Simulation summary

Formula  Space group  Case  expt.  Functional  Remark  Result
Ti2ZrSr3O9  P4/mmm  +2% biaxial strain in the (110) plane  -  DFT (r2SCAN)  doubtful  hole effective mass m_h* harmonically averaged over directions 1.724 m_e
Mo3WSe8  Pmm2  +1.2% shear strain between [100] and [010]  -  DFT (PBE)  -  hole effective mass m_h* harmonically averaged over directions 0.857 m_e
delta-H3AlO3  -  +2% biaxial strain in the (001) plane, other dimensions held  -  DFT (LDA)  doubtful  hole effective mass m_h* harmonically averaged over directions 4.243 m_e
PbZnNCl  P3m1  +3% biaxial strain in the (0001) plane, other dimensions held  -  rev-vdW-DF2  -  hole effective mass m_h* harmonically averaged over directions 1.313 m_e; strain-induced change in total energy 9.209 meV/atom; mean in-plane stress σ_∥ (positive = tensile) 2.354 GPa
CdMgS2  R-3m  -  -  PBE+D4  doubtful  hole effective mass m_h* harmonically averaged over directions 0.735 m_e
GeSc2Se2Te2  Imm2  -3.6% uniaxial strain along [001]  -  DFT (PBE)  -  hole effective mass m_h* harmonically averaged over directions 0.258 m_e; strain-induced change in total energy 12.58 meV/atom; uniaxial stress σ (positive in tension) -4.576 GPa
ScInO3  R3c  at 10 GPa  -  DFT (PBEsol)  -  hole effective mass m_h* harmonically averaged over directions 1.849 m_e
Li5PS4Cl2  Amm2  +1.5% uniaxial strain along [010], other dimensions held  -  rev-vdW-DF2  doubtful  hole effective mass m_h* harmonically averaged over directions 1.512 m_e
MnCaO2  C2/m  -2.4% biaxial strain in the (001) plane  -  DFT (PBE)  doubtful  hole effective mass m_h* harmonically averaged over directions 1.318 m_e; strain-induced change in total energy 12.11 meV/atom
Zr3HfO8  P4/mmm  -  -  PBE+rVV10L  doubtful  hole effective mass m_h* harmonically averaged over directions 0.714 m_e
TiHfSrPbO6  Pmm2  -  -  LDA+U  -  hole effective mass m_h* harmonically averaged over directions 0.546 m_e
calcite CaCO3  R-3c  +1.6% biaxial strain in the (0001) plane  -  DFT (r2SCAN)  -  hole effective mass m_h* harmonically averaged over directions 2.768 m_e; strain-induced change in total energy 2.543 meV/atom; mean in-plane stress σ_∥ (positive = tensile) 2.227 GPa
zinc-blende GaP  F-43m  -  hole mass = 0.6 m_e (weighted average)  DFT (PBEsol)  -  hole effective mass m_h* harmonically averaged over directions 0.207 m_e
Al2NP  P-6m2  -  -  DFT (r2SCAN)  -  hole effective mass m_h* harmonically averaged over directions 1.196 m_e
Hg2FI  I4mm  -  -  DFT (PBEsol)  -  hole effective mass m_h* harmonically averaged over directions 0.655 m_e
Ga3ScO6  R3  -  -  DFT (PBEsol)  -  hole effective mass m_h* harmonically averaged over directions 1.874 m_e
TaKO3  R-3  -  -  RPBE  -  hole effective mass m_h* harmonically averaged over directions 2.646 m_e
Al2YLaO6  I-42m  -3% biaxial strain in the (001) plane, other dimensions held  -  DFT (PBE)  doubtful  hole effective mass m_h* harmonically averaged over directions 0.980 m_e
wurtzite MgO  -  at 4.5 GPa  -  WC  -  hole effective mass m_h* harmonically averaged over directions 0.881 m_e
Cs3CdCl5  I4/mcm  on the lattice of Cs3ZnCl5  -  DFT (PBEsol)  doubtful  hole effective mass m_h* harmonically averaged over directions 2.401 m_e
MoWS2Se2  P3m1  at 1 GPa  -  PBE+D3(BJ)  -  hole effective mass m_h* harmonically averaged over directions 0.760 m_e
Sn2SrPbO6  I-42m  -  -  DFT (r2SCAN)  -  hole effective mass m_h* harmonically averaged over directions 1.417 m_e
hexagonal InGaO3  P63/mmc  +1% biaxial strain in the (0001) plane  -  DFT (PBEsol)  -  hole effective mass m_h* harmonically averaged over directions 1.516 m_e; strain-induced change in total energy 1.924 meV/atom; mean in-plane stress σ_∥ (positive = tensile) 2.834 GPa
forsterite (Mg2SiO4)  -  -0.75% uniaxial strain along [100]  -  DFT (r2SCAN)  -  hole effective mass m_h* harmonically averaged over directions 2.111 m_e; strain-induced change in total energy 0.380 meV/atom; uniaxial stress σ (positive in tension) -1.373 GPa